Simulation summary

- rhombohedral Sc2Te3 (scandium sesquitelluride) [R-3, #148]: r²SCAN+rVV10 ω_max 281 1/cm, average phonon frequency 136 1/cm, Θ_D from the first moment of the phonon DOS 260 K, largest gap in the phonon spectrum 19 1/cm, zero-point energy 25.2 meV per atom, specific heat c_v at 298 K 0.253 J/(g K)
- CsCl-type LiAg [Pm-3m]: r2SCAN ω_max 374 1/cm, average phonon frequency 200 1/cm, Θ_D from the first moment of the phonon DOS 383 K, largest gap in the phonon spectrum 187 1/cm, zero-point energy 37.1 meV per atom, specific heat c_v at 298 K 0.391 J/(g K)
- orthorhombic Co2C (dicobalt carbide) [Pnnm, #58]: r2SCAN ω_max 756 1/cm, average phonon frequency 351 1/cm, Θ_D from the first moment of the phonon DOS 672 K, largest gap in the phonon spectrum 61 1/cm, zero-point energy 65.2 meV per atom, specific heat c_v at 298 K 0.445 J/(g K)
- AgInCr4S8 [F-43m]: r2SCAN ω_max 387 1/cm, average phonon frequency 238 1/cm, Θ_D from the first moment of the phonon DOS 456 K, largest gap in the phonon spectrum 8 1/cm, zero-point energy 44.2 meV per atom, specific heat c_v at 298 K 0.450 J/(g K)
- orthorhombic Ba2SrO3 [Immm, #71]: r2SCAN ω_max 433 1/cm, highest long-wavelength LO phonon frequency ω_LO 433 1/cm, average phonon frequency 178 1/cm, Θ_D from the first moment of the phonon DOS 342 K, largest gap in the phonon spectrum 0 1/cm, zero-point energy 33.1 meV per atom
- cubic Hf3Zn3N [Fd-3m, #227]: r2SCAN ω_max 566 1/cm, average phonon frequency 192 1/cm, Θ_D from the first moment of the phonon DOS 368 K, largest gap in the phonon spectrum 230 1/cm, zero-point energy 35.7 meV per atom, specific heat c_v at 298 K 0.214 J/(g K)
- rhombohedral TiVO3 [R3c, #161]: r²SCAN+U ω_max 648 1/cm, average phonon frequency 372 1/cm, Θ_D from the first moment of the phonon DOS 715 K, largest gap in the phonon spectrum 19 1/cm, zero-point energy 69.3 meV per atom, specific heat c_v at 298 K 0.643 J/(g K)
- orthorhombic Cs2LiVS4 [Fddd, #70]: r²SCAN+rVV10 ω_max 526 1/cm, average phonon frequency 206 1/cm, Θ_D from the first moment of the phonon DOS 396 K, largest gap in the phonon spectrum 73 1/cm, zero-point energy 38.4 meV per atom, specific heat c_v at 298 K 0.393 J/(g K)